GGA-PBEsol run on monoclinic TaNb4 [C2/m] (remark: without LO-TO splitting) finished: highest phonon wavenumber at q = 0 (without LO–TO splitting) = 193 cm⁻¹
BLYP run on tetragonal BaAu5Zn [I-4m2] finished: average volume per atom = 23.2 A^3/atom
GGA-PBEsol run on tetragonal Rb2CdSnTe4 [I-42m] (remark: doubtful) finished: one-third of the trace of the high-frequency dielectric tensor = 7.939, direction-averaged n(0) = 2.818
GGA-PBEsol run on orthorhombic MoRu3 [Pmm2] finished: average DOS within approximately ±0.2 eV of the Fermi level = 0.901 states/eV per atom, mean Fermi velocity ⟨v_F⟩ = 4.606 10⁵ m/s
HSE run on orthorhombic Cd2Zn2SeTe3 [Fmm2], C2 configuration finished: total-energy difference E − E(ordered Fmm2) = -0.081 meV per atom
r²SCAN run on monoclinic MgVF6 [C2/m] finished: shortest F nearest-neighbour distance = 1.758 Å, distance from fluorine to the furthest atom in its first coordination sphere = 1.972 Å
r²SCAN run on Na2TiWN4 [I-4] finished: compression modulus = 75 GPa
r²SCAN run on orthorhombic Zr8Pt4Zn3Hg [Immm], (001) biaxial strain, ε = +3% finished: average DOS within approximately ±0.4 eV of the Fermi level = 0.787 states/eV per atom, strain energy = 17.17 meV per atom, mean in-plane stress (negative in compression) = 5.440 GPa
HSE run on tetragonal Ca2Ir3As4 [P4mm], +1.5% [001] uniaxial strain finished: calculated bandgap energy = 0.00 eV
LDA run on Hg6TeS3Se2, 2D form (remark: doubtful) finished: electron affinity (EA) = 5.17 eV
r²SCAN run on BeMg3S2Se2 [R3m], -2.25% biaxial strain in the (10-10) plane finished: average volume per atom = 22.6 A^3/atom
GGA-PBEsol run on PdCo2RhO6 [R3], R3 order with 50% unlike pairs finished: maximum spin magnetic moment on a single atom = 0.528 μ_B, E − E(R3 order, 100% unlike pairs) = -0.787 meV per atom